Simulation summary

MACE-MPA-0 (machine-learned potential) predicts that FeZnTe2 in R3m (remark: not the ground state) has a lowest optical phonon frequency at Γ (imaginary shown as negative) of 48.82 cm⁻¹.

DFT-PBEsol gives a free-standing 2D crystal of ordered In0.5Ga0.5S0.5Se0.5 (+0.75% biaxial strain in its plane) a lowest optical phonon frequency at Γ (imaginary shown as negative) of 50.22 cm⁻¹.

DFT-PBEsol gives digallium pentatelluride in I4/m a lowest optical phonon frequency at Γ (imaginary shown as negative) of 59.27 cm⁻¹.

MACE-MPA-0 (machine-learned potential) predicts that Li2SeO in P63mc has a lowest optical phonon frequency at Γ (imaginary shown as negative) of -147.4 cm⁻¹.

DFT-PBEsol predicts that NaGaSe2 in I4/mcm (on the lattice of NaGaTe2) has a lowest optical phonon frequency at Γ (imaginary shown as negative) of -59.30 cm⁻¹.

MACE-MPA-0 (machine-learned potential) predicts that BaSn5 in P6/mmm has a lowest optical phonon frequency at Γ (imaginary shown as negative) of 38.46 cm⁻¹.

DFT-r2SCAN gives rock-salt lithium chloride in Fm-3m (+1% biaxial strain in the (001) plane) a lowest optical phonon frequency at Γ (imaginary shown as negative) of 169.2 cm⁻¹, a mean electronic dielectric constant ε∞ of 2.811, a direction-averaged n(0) of 1.677 and a birefringence n∥ − n⊥ relative to the optic axis of -0.003. As measured, unstrained LiCl (Fm-3m) has an electronic permittivity of 2.75. As measured, unstrained LiCl (NaCl type, Fm-3m) has a refractive index of 1.662 (at 589 nm, 291 K).

DFT-PBE gives B1 cesium bromide (-3% biaxial strain in the (001) plane) a lowest optical phonon frequency at Γ (imaginary shown as negative) of 54.52 cm⁻¹.

MS2 gives a free-standing 2D crystal of gallium telluride a lowest optical phonon frequency at Γ (imaginary shown as negative) of 44.57 cm⁻¹.

DFT-PBEsol predicts that HfMo2N3 in C2/m has a lowest optical phonon frequency at Γ (imaginary shown as negative) of 129.7 cm⁻¹.

DFT-PBE predicts that TlHgCl3 in Pm-3m has a lowest optical phonon frequency at Γ (imaginary shown as negative) of -44.04 cm⁻¹.

SevenNet-0 (machine-learned potential) predicts that K2PbCuI6 in Fm-3m has a lowest optical phonon frequency at Γ (imaginary shown as negative) of -29.21 cm⁻¹.